Relaxed structures from a DFT study of NF3 adsorbed on Si(111), with one Cl on each top Si atom

They can include metastable forms and reference structures, such as a clean host or a free molecule. Learned potentials proposed many of the starting structures, and made any amorphous part.

A slab (Cl9F3H9NSi54), relaxed in r2SCAN+rVV10 with the first 27 atoms held:
76
Lattice="11.531 0 0 -5.7655 9.9862 0 0 0 28" pbc="T T F"
H 1.921 1.11 5
H 5.765 1.11 5
H 9.609 1.11 5
H 0 4.439 5
H 3.843 4.439 5
H 7.687 4.439 5
H -1.922 7.767 5
H 1.921 7.767 5
H 5.765 7.767 5
Si 1.922 1.11 6.495
Si 5.766 1.11 6.495
Si 9.609 1.11 6.495
Si 0 4.438 6.495
Si 3.844 4.438 6.495
Si 7.687 4.438 6.495
Si -1.922 7.767 6.495
Si 1.922 7.767 6.495
Si 5.766 7.767 6.495
Si 0 0 7.28
Si 3.844 0 7.28
Si 7.687 0 7.28
Si -1.922 3.329 7.28
Si 1.922 3.329 7.28
Si 5.766 3.329 7.28
Si -3.844 6.657 7.28
Si 0 6.657 7.28
Si 3.844 6.657 7.28
Si 0.001 -0.001 9.629
Si 3.843 0 9.629
Si 7.688 0 9.629
Si -1.921 3.329 9.629
Si 1.922 3.328 9.628
Si 5.766 3.329 9.629
Si -3.843 6.658 9.629
Si 0 6.657 9.628
Si 3.844 6.657 9.628
Si 0.001 2.218 10.415
Si 3.844 2.219 10.415
Si 7.688 2.219 10.416
Si -1.921 5.548 10.415
Si 1.923 5.547 10.414
Si 5.767 5.548 10.415
Si -3.843 8.876 10.418
Si 0 8.876 10.415
Si 3.845 8.876 10.415
Si 0.001 2.219 12.77
Si 3.844 2.219 12.77
Si 7.688 2.219 12.771
Si -1.921 5.548 12.77
Si 1.923 5.548 12.768
Si 5.767 5.548 12.77
Si -3.843 8.876 12.774
Si 0 8.876 12.77
Si 3.845 8.876 12.77
Si 1.923 1.11 13.543
Si 5.766 1.109 13.541
Si 9.611 1.109 13.541
Si 0.001 4.438 13.539
Si 3.845 4.438 13.539
Si 7.689 4.438 13.541
Si -1.92 7.766 13.543
Si 1.923 7.766 13.539
Si 5.766 7.766 13.543
Cl 1.923 1.115 15.605
Cl 5.767 1.109 15.603
Cl 9.612 1.108 15.603
Cl 0.006 4.439 15.6
Cl 3.841 4.44 15.6
Cl 7.689 4.438 15.603
Cl -1.915 7.763 15.605
Cl 1.923 7.761 15.6
Cl 5.763 7.763 15.605
F 1.934 4.317 18.391
F 0.831 6.154 18.376
F 2.973 6.191 18.38
N 1.911 5.559 18.998

A slab (Cl9F3H9NSi54), relaxed in r2SCAN+rVV10 with the first 27 atoms held:
76
Lattice="11.531 0 0 -5.7655 9.9862 0 0 0 28" pbc="T T F"
H 1.921 1.11 5
H 5.765 1.11 5
H 9.609 1.11 5
H 0 4.439 5
H 3.843 4.439 5
H 7.687 4.439 5
H -1.922 7.767 5
H 1.921 7.767 5
H 5.765 7.767 5
Si 1.922 1.11 6.495
Si 5.766 1.11 6.495
Si 9.609 1.11 6.495
Si 0 4.438 6.495
Si 3.844 4.438 6.495
Si 7.687 4.438 6.495
Si -1.922 7.767 6.495
Si 1.922 7.767 6.495
Si 5.766 7.767 6.495
Si 0 0 7.28
Si 3.844 0 7.28
Si 7.687 0 7.28
Si -1.922 3.329 7.28
Si 1.922 3.329 7.28
Si 5.766 3.329 7.28
Si -3.844 6.657 7.28
Si 0 6.657 7.28
Si 3.844 6.657 7.28
Si 0 0 9.629
Si 3.844 -0.001 9.629
Si 7.687 -0.001 9.628
Si -1.921 3.328 9.629
Si 1.921 3.328 9.629
Si 5.766 3.329 9.628
Si -3.844 6.657 9.629
Si 0 6.657 9.628
Si 3.843 6.658 9.629
Si 0 2.218 10.417
Si 3.844 2.219 10.414
Si 7.688 2.219 10.414
Si -1.921 5.547 10.415
Si 1.923 5.547 10.416
Si 5.766 5.548 10.415
Si -3.843 8.876 10.416
Si 0 8.875 10.414
Si 3.844 8.876 10.416
Si 0 2.218 12.773
Si 3.843 2.219 12.768
Si 7.687 2.219 12.769
Si -1.921 5.548 12.77
Si 1.922 5.547 12.772
Si 5.765 5.548 12.77
Si -3.844 8.877 12.772
Si 0 8.875 12.769
Si 3.844 8.877 12.772
Si 1.923 1.109 13.543
Si 5.765 1.108 13.536
Si 9.608 1.109 13.543
Si 0.001 4.437 13.542
Si 3.845 4.437 13.54
Si 7.688 4.438 13.538
Si -1.921 7.766 13.541
Si 1.922 7.766 13.542
Si 5.766 7.766 13.542
Cl 1.929 1.112 15.605
Cl 5.764 1.104 15.597
Cl 9.602 1.112 15.605
Cl 0 4.437 15.604
Cl 3.847 4.433 15.602
Cl 7.687 4.435 15.6
Cl -1.92 7.765 15.603
Cl 1.922 7.766 15.604
Cl 5.766 7.764 15.604
F 6.876 2.63 18.332
F 4.733 2.664 18.369
N 5.819 3.518 18.402
F 5.848 3.88 19.735

A slab (Cl9F3H9NSi54), relaxed in r2SCAN+rVV10 with the first 27 atoms held:
76
Lattice="11.531 0 0 -5.7655 9.9862 0 0 0 28" pbc="T T F"
H 1.921 1.11 5
H 5.765 1.11 5
H 9.609 1.11 5
H 0 4.439 5
H 3.843 4.439 5
H 7.687 4.439 5
H -1.922 7.767 5
H 1.921 7.767 5
H 5.765 7.767 5
Si 1.922 1.11 6.495
Si 5.766 1.11 6.495
Si 9.609 1.11 6.495
Si 0 4.438 6.495
Si 3.844 4.438 6.495
Si 7.687 4.438 6.495
Si -1.922 7.767 6.495
Si 1.922 7.767 6.495
Si 5.766 7.767 6.495
Si 0 0 7.28
Si 3.844 0 7.28
Si 7.687 0 7.28
Si -1.922 3.329 7.28
Si 1.922 3.329 7.28
Si 5.766 3.329 7.28
Si -3.844 6.657 7.28
Si 0 6.657 7.28
Si 3.844 6.657 7.28
Si 0 0 9.628
Si 3.844 0 9.628
Si 7.687 0 9.628
Si -1.921 3.329 9.628
Si 1.922 3.329 9.628
Si 5.766 3.329 9.628
Si -3.844 6.657 9.628
Si 0.001 6.657 9.629
Si 3.843 6.657 9.628
Si 0.001 2.219 10.414
Si 3.844 2.219 10.415
Si 7.688 2.219 10.414
Si -1.921 5.548 10.414
Si 1.922 5.547 10.417
Si 5.766 5.548 10.415
Si -3.843 8.876 10.415
Si 0.001 8.876 10.415
Si 3.844 8.876 10.415
Si 0.001 2.219 12.769
Si 3.844 2.219 12.77
Si 7.688 2.219 12.769
Si -1.921 5.548 12.769
Si 1.922 5.547 12.774
Si 5.765 5.548 12.769
Si -3.843 8.877 12.77
Si 0 8.876 12.77
Si 3.844 8.876 12.77
Si 1.923 1.109 13.54
Si 5.766 1.109 13.539
Si 9.611 1.109 13.537
Si 0 4.437 13.543
Si 3.845 4.438 13.543
Si 7.688 4.439 13.536
Si -1.921 7.767 13.541
Si 1.923 7.767 13.542
Si 5.766 7.767 13.54
Cl 1.923 1.11 15.602
Cl 5.767 1.112 15.601
Cl 9.611 1.111 15.599
Cl -0.006 4.434 15.604
Cl 3.851 4.434 15.605
Cl 7.688 4.442 15.598
Cl -1.92 7.766 15.602
Cl 1.923 7.769 15.604
Cl 5.766 7.766 15.602
N 7.717 2.09 18.332
F 6.639 2.952 18.407
F 8.783 2.969 18.378
F 7.738 1.56 19.607
